First-principles data

An O atom (bonded to 2 In and 2 Ga; 3.79 Å from the defect) at interstitial H (charge -1; as a hydroxyl; nearest metals Zn at 2.3 Å, Zn at 2.4 Å, Ga at 2.5 Å, Ga at 2.6 Å and In at 2.6 Å) in amorphous In-Ga-Zn oxide (In:Ga:Zn = 3:1:1) was studied in r²SCAN (remark: not checked against measurements; a learned potential made the glass; it may ionize in a larger cell; metals trap two of the electrons, and in HSE06 such forms are almost never as stable as charge +1; without the cell's charged background, about 0.2 eV higher per unit of positive charge; with the core hole its sign may differ), where its ΔEB(O 1s, initial state) with respect to the pristine-film O average equals 0.82 eV and its defect-induced initial-state shift in the O 1s binding energy of the same atom equals -0.01 eV.
One Ne atom in borophosphosilicate glass (BPSG) with 3 B and 2 P atoms per 14 Si atoms (Si28B6P4O75 cell) (at one cell's bottleneck, in a ring of 4 Si, 1 B, 2 P and 7 O atoms, centred 2.02 Å from the nearest atom of the undisturbed glass, closest contact Ne to O 2.41 Å) was studied in rev-vdW-DF2 on r2SCAN+rVV10 geometries (remark: not checked against measurements; the glass is a bond-switching model; the top is approximate, as no saddle converged), where its percolation barrier for permeation through the glass, measured from the free gas equals 0.64 eV and its diffusion energy barrier ΔE_diff (top of the easiest pathway through the glass, with the lowest-energy site as zero) equals 0.74 eV.
V_O near the m-HfO2(001)/a-SiO2 interface (1.5 Å into the monoclinic HfO2 from interface 1, total charge 0, reaction: the O vacancy + H2 → 2 H on its cations) was studied in RPBE (remark: one path at one site in one model; the H2 is bound to the site; the start was held apart, and is no minimum; not checked against measurements), where its energy change of the reaction (products minus reactants) equals -1.28 eV.
A surface O atom (bonded to Si, and to Hf of the adsorbate; 0.5 Å below the adsorbate-free surface's top heavy atom; one of 3 alike) beside the adsorbed product of the step O-H* + (O)2HfCl2* → (O)3HfCl* + HCl (earlier: HfCl4 binds at O-H and loses Cl as HCl, then the grafted group loses Cl as HCl to another O-H) on amorphous SiO2 with 4.1 OH groups/nm² (coverage 0.69 per nm²) was studied in r2SCAN+rVV10 (remark: one small patch, and a learned potential made the glass; the surface is metastable, as it has a lower form; the product may have lower forms), where its O–Si bond length equals 1.63 Å and its distance from surface O to the bonded Hf atom of the adsorbate equals 1.98 Å.
La-doped tetragonal (P42/nmc) ZrO2 with La on 6.25% of cation sites and compensating vacancies on 1.56% of O sites (clamped to the polar phase's (001) plane at -3% biaxial strain, in its own lowest orientation, one quasi-random Zr30La2O63 cell) was studied in LDA (remark: not checked against measurements), where its shortest axis of the pseudocubic unit cell equals 4.890 Å, its pseudocubic lattice parameter bpc, with apc ≤ bpc ≤ cpc equals 5.082 Å and its length of the longest pseudocubic cell edge equals 5.189 Å.
Within GGA-PBEsol, a single Rh adatom on Rh(111) with 25% of the surface-layer atoms replaced by Ta (remark: not checked against measurements; the added element's arrangement is assumed) is found to have a minimum activation energy for surface diffusion by hopping of 0.573 eV.
MoCl5 adsorbed on a full inhibitor layer of aniline (bound by aniline → C6H6N* + ½ H2; 3.4 per nm²) on bare WC(0001), ending in W (0.88 nm² cell) was studied in r2SCAN+rVV10 (remark: the adsorbed precursor is ionized, so this holds only at about one per cell), where its shortest chlorine–hydrogen distance, from the molecule to an inhibitor equals 2.54 Å, its vertical distance of the precursor's Mo above the undisturbed layer's highest heavy atom equals 1.5 Å and its q_Bader of the adsorbed molecule equals -0.86 e.
Within HSE06, arsenic at the nitrogen position in β-silicon nitride (charge +1, spin 1/2, on the N site with 3 Si at a mean 1.73 Å, about C3h symmetry, nucleus: N with 3 Si at 1.73 Å, 5.77 Å from the atom with the most spin, mean of 2 alike) (remark: this charge is never the stable one) is found to have a smallest-magnitude principal value of the ¹⁴N hyperfine tensor of 0.24 MHz, an intermediate-magnitude principal value of the ¹⁴N hyperfine tensor of 0.24 MHz, a ¹⁴N HFC tensor principal value of greatest magnitude of 1.20 MHz and a core spin-polarisation contribution to the ¹⁴N Fermi contact term of -0.27 MHz.